Computed values

Formula & Symmetry & Case & Functional & Remark & Result \\
\hline
aqueous half-reaction [WO3F(OH)]²⁻ + H2O + e⁻ ⇌ [WO2F(OH)3]³⁻ & - & - & PBE0-D3(BJ)/SMD//B3LYP-D4 with 12 explicit outer waters & the method's mean absolute error on like measurements is 0.19 V & E°_red (vs. SHE) -1.63 V \\
Si(110), with one H on each top Si atom, then modified (added HF: 1.6 per nm²) & - & recoil ejection of H from the surface, kick along the outward normal to the H atom, which has 1 H-Si bond to the surface and lies 0.71 Å below the highest atom, 1.25 nm² cell at 0 K, one trajectory after a recoil of 4.434 eV & r2SCAN molecular dynamics & - & local moment μ_H (within atomic spheres, t = 1.88 fs) 0.00 μB; local moment μ_H (within atomic spheres, t = 3.95 fs) 0.00 μB; local moment μ_H (within atomic spheres, t = 6.54 fs) 0.00 μB; local moment μ_H (within atomic spheres, t = 10.15 fs) 0.31 μB; local moment μ_H (within atomic spheres, t = 14.98 fs) 0.35 μB; local moment μ_H (within atomic spheres, t = 22.2 fs) 0.37 μB \\
interstitial C near the a-HfO$_{2}$/a-InGaZn$_{4}$O$_{7}$ interface & - & 4.5 Å into the amorphous InGaZn4O7 from interface 2, bonded to 3 O at charge +4, bonded to 1 Ga + 2 O at charge +2, Fermi level at the VBM of amorphous InGaZn4O7, against graphite & HISS & one site in one model; not converged with the cell's size; not checked against measurements & defect formation energy in charge state +4 -10.34 eV; defect formation energy in charge state +2 -4.77 eV \\
HfSiO4 & I41/amd & La on Hf's site next to a vacancy of O, charge 0, spin 1/2, about Cs symmetry, nucleus: O with 1 Si at 1.64 Å and 2 Hf at 2.11 to 2.32 Å, 3.29 Å from the atom with the most spin, mean of 2 alike & DD-PBE0 on HSE06 geometries & this charge is never the stable one & isotropic hyperfine interaction with the oxygen-17 nucleus -4.77 MHz; ¹⁷O anisotropic HFCC A$_{aniso}$ (A∥ = A$_{iso}$ + 2A_aniso) -1.83 MHz; N↑ − N↓ in the atom's Voronoi cell 0.021 electrons \\
monoclinic ZrO2 & P21/c & Sc on Zr's site next to a vacancy of O, charge +2, spin 1/2, on the O site with 3 Zr at a mean 2.09 Å, about C1 symmetry, nucleus: Sc with 6 O at 2.04 to 2.17 Å, part of the defect, 2.17 Å from the atom with the most spin & PBEsol on HSE06 geometries & transition-metal guests' couplings missed their lab check & a$_{iso}$(⁴⁵Sc) -9.88 MHz; b(⁴⁵Sc) (where A$_{∥}$ = a + 2b) 1.21 MHz \\
Zn2SnO4 (P4122) with Ti on 6.25% of the Sn sites (7.7×10²⁰ cm⁻³) & - & periodic array of neutral dopants, at the undoped r2SCAN lattice, site symmetry 2 & r2SCAN meta-GGA & not checked against measurements & average distance from Ti to its nearest neighbors 2.001 angstrom; shortest distance from Ti to an atom in its first coordination shell 1.877 angstrom; longest Ti nearest-neighbor bond length 2.130 angstrom; off-centre displacement of titanium 0.10 angstrom; mean NN distance d$_{NN}$ of the replaced atom (undoped host) 2.076 angstrom \\
SiO$_{2}$ on Si$_{0.75}$Ge$_{0.25}$(001) coherently strained to Si & - & Si dangling bond (backed by two Si and one Ge, a model of the Pb1 centre) near the interface, 1.0 Å into the Si0.75Ge0.25 from interface 1, total charge 0, reaction: Si-F → bare Si + F in a nearby bond & HISS + transition-state theory with a kT/h prefactor & one path at one site in one model; the bonds that change differ from those named; not checked against measurements & common logarithm of the forward rate per second at 125 °C -18.0; common logarithm of the forward rate per second at 400 °C -5.1; common logarithm of the reverse rate per second at 125 °C 8.4; common logarithm of the reverse rate per second at 400 °C 10.5 \\
C_O + F near the interface of amorphous SiO$_{2}$ on amorphous InGaZnO$_{4}$ & - & 1.7 Å into the a-InGaZnO$_{4}$ from interface 1 & r2SCAN meta-GGA & one site in one model; one charge is only metastable; the passivant doesn't stay bonded at the defect; includes a wider rearrangement of the stack; an unsure charge correction; the same calculation in HSE06 missed its lab check & (+5/+4) charge transition level above the VBM of amorphous InGaZnO$_{4}$ 3.16 eV; (+3/+2) charge transition level above the VBM of amorphous InGaZnO$_{4}$ 3.44 eV \\
amorphous HfO$_{2}$ surface at a coverage of 6.7 F atoms per nm² & - & surface Hf atom (bonded to 3 O and 3 F, and to Cl of the adsorbate; 2.7 Å below the adsorbate-free surface's top heavy atom) beside intact adsorbed AlCl3, 0.84 nm⁻² coverage & HSE06 ΔSCF on r2SCAN+rVV10 geometries & its lab check passed, but had no case like this; one small patch, and a learned potential made the glass; the surface is metastable, as it has a lower form; its calibration, in a metal, may not carry over; less sure for a transition metal in a compound & Hf 4f7/2 BE (vs. E$_{vac}$ of the adsorbate-free surface, one-point calibration to experiment) 22.71 eV \\
interstitial H in amorphous In2O3 (in cells of 150 atoms) & - & - & HISS & a learned potential made the glass; not checked against measurements & site-to-site spread (1σ) in the (+1/-1) defect level with only the hydride included in charge state -1 0.22 eV \\
polar Pca2_1 HfO$_{2}$(001) slab between the Ti faces of two TiN(111) electrodes shorted together & - & 8 cation planes thick, rock-salt TiN strained to fit the film, abrupt single-domain model, polarization counted from cubic fluorite, with 1/2 O removed and 1/2 N added for each outermost cation at its top interface, polarized toward the top interface, planes counted from the interface that the polarization points away from & r2SCAN+rVV10 & not checked against measurements & DOS at the Fermi level in cation layer 7 0.10 per eV per cation; DOS at the Fermi level in cation layer 8 0.40 per eV per cation \\
gas-phase dissociative ionization e⁻ + InCl2(hfac) → InCl(hfac) + Cl⁺ + 2 e⁻ & - & hfac: hexafluoroacetylacetonato & r2SCAN-D4//ωB97X-D3(BJ) & not checked against measurements & minimum energy thermochemically required for the reaction at 0 K 16.81 eV \\
oxidation of the Si–H bond in the silicon cluster model Si(SiH$_{3}$)(OH)$_{2}$–H by aqueous H$_{2}$SO$_{5}$ & - & alternative pathway (not the lowest found), one-step oxidation, +3 explicit H2O, 1 M etchant preassociated & r2SCAN-D4/SMD//B3LYP-D4 & this method missed its lab check & effective activation Gibbs energy at 25 °C (maximum rise above the lowest preceding minimum, reactants included) 60.4 kJ mol⁻¹ \\
β-Si$_{3}$N$_{4}$(0001) with respective NH$_{2}$ and NH surface densities of 6.0 and 6.0 nm⁻² & - & reaction N-H* + Ti(C5Me5)(OMe)3 → N-Ti(C5Me5)(OMe)2* + MeOH (first ligand exchange), cell area 1.50 nm² & transition-state theory on rev-vdW-DF2//r2SCAN+rVV10 & r2SCAN+rVV10 missed its lab check on barriers & common logarithm of the rate coefficient in s⁻¹ for reaction from the adsorbed state at T = 100 °C -6.0; common logarithm of the rate coefficient in s⁻¹ for reaction from the adsorbed state at T = 200 °C -2.3; common logarithm of the rate coefficient in s⁻¹ for reaction from the adsorbed state at T = 300 °C 0.1; common logarithm of the rate coefficient in s⁻¹ for reaction from the adsorbed state at T = 400 °C 1.8 \\
elementary step AlHCl₂* → AlCl₂* + H* on the Al/Cu-terminated θ-CuAl₂(101) surface & - & - & rev-vdW-DF2 & - & transition-state Al–H bond length for the bond being broken 2.58 angstrom; rigid-slab imaginary frequency at the first-order saddle point, given as a positive number 206 1/cm; total net Bader charge of the adsorbed species in the TS geometry -0.29 e; zero-point energy contribution to the forward activation barrier -0.06 eV \\
bare InAs(110) & - & etch step (*As)2(*AsH)InF → the surface without it + InF(g) (InF leaving; once the site has reacted with 1 HF), 1.57 nm² cell & r2SCAN+rVV10 & not checked against measurements; it's only for a move to another site; the saddle may be that of another motion & activation energy 2.28 eV; E$_{a}$,rev (from the adsorbed products) 0.80 eV; maximum energy climb along the path through desorption, from any state to a later one 2.54 eV \\